| crystal | symmetry | functional | remark | magnetic moment per atom [μB per atom] | lab value |
|---|---|---|---|---|---|
| ZrWO4 | Cmcm | DFT (r2SCAN) | - | 0.0 | - |
| K2ZnO(O2) | Cmc2_1 | DFT (r2SCAN) | - | 0.0 | - |
| Zr2SiSe6 | P-1 | r2SCAN+rVV10 | - | 0.0 | - |
| Cu3GaO6 | R-3m | DFT (r2SCAN) | - | 0.0 | - |
| HoMnPS | Cmc2_1 | r2SCAN+rVV10 | 4f moments left out | 0.0 | - |
| Ca3Hf2Ge | P2_1/m | DFT (r2SCAN) | the magnetic order is undecided | 0.0 | - |
| Na4WSe4S | Pnma | r2SCAN+rVV10 | - | 0.0 | - |
| Ge2ReO6 | P-31m | DFT (r2SCAN) | - | 0.0 | - |
| TiV2O4 | P-3m1 | r2SCAN+U | the magnetic order is undecided | 0.0 | - |
| Zn2InO4 | Fd-3m | DFT (r2SCAN) | - | 0.1 | - |
| platinum trifluoride (PtF3) | P-1 | r2SCAN+rVV10 | - | 0.0 | PtF3 (phase not stated): saturation moment per atom 0.2 μB (4.2 K) |
| Mg2MnWN4 | Pmn2_1 | hybrid DFT (HSE06) | - | 0.0 | - |
| Cu2MnCl4 | I-42m | hybrid DFT (HSE06) | the magnetic order is undecided | 0.7 | - |
| Zr2W3B3 | C2/m | DFT (r2SCAN) | - | 0.0 | - |
| aurous oxide in the cuprite structure | - | DFT (r2SCAN) | - | 0.0 | - |
| Bi2AlO5 | P4/mmm | r2SCAN+rVV10 | - | 0.0 | - |
| Ca2NiAg | P4/mmm | DFT (r2SCAN) | the magnetic order is undecided | 0.0 | - |
| Bi2Ge2S5 | P2_1/m | r2SCAN+rVV10 | - | 0.0 | - |
| Al(AsF6)F2 | P-1 | DFT (r2SCAN) | - | 0.0 | - |
| YMo | P4/nmm | DFT (r2SCAN) | - | 0.0 | - |
| Fe3Pd5 | Cmmm | DFT (r2SCAN) | - | 1.4 | - |
| Mn3CoH | P4/mmm | DFT (r2SCAN) | - | 1.1 | - |
| ZrTi2C | C2/m | DFT (r2SCAN) | - | 0.0 | - |
| Mg2Cu3Si | P6_3/mmc | DFT (r2SCAN) | - | 0.0 | - |
| NaMn2Ge2 | I4/mmm | DFT (r2SCAN) | - | 0.0 | - |
| In5BiSe | Pm | r2SCAN+rVV10 | - | 0.0 | - |
| CuSnOF7 | C2/m | r2SCAN+rVV10 | - | 0.0 | - |
| ScMoO2 | P6_3/mmc | DFT (r2SCAN) | - | 0.0 | - |
| BeWN2 | P3m1 | DFT (r2SCAN) | - | 0.0 | - |
| CsZn4Fe5S12 | P1 | DFT (r2SCAN) | - | 0.0 | - |
| icosahedral boron arsenide (B6As) | - | r2SCAN+rVV10 | - | 0.0 | - |
| ZnFe3N4 | P-43m | DFT (r2SCAN) | - | 0.0 | - |